[r²SCAN] ZrHfY4O10 [Amm2, orthorhombic]: ΔEf = -3.89 eV/atom
[PBE] NiTi3O6 [R3, rhombohedral], substitutional N on the O site (N_O) (site 1 of 2), N doping level: 8.33%: unit-cell parameter a = 5.081 Å, cell parameter along the c axis = 14.08 Å, average of the 4 shortest interatomic distances from the doping site = 1.937 Å, per-atom volume change ΔV/V0 = 0.439 %
[optB86b-vdW] WGeSi [I4mm] (remark: doubtful: it includes the strain energy of another functional's geometry): ΔEf = -0.10 eV/atom
[LDA] ThCr2Si2-type BaRh2As2 [I4/mmm]: ΔEf = -0.83 eV/atom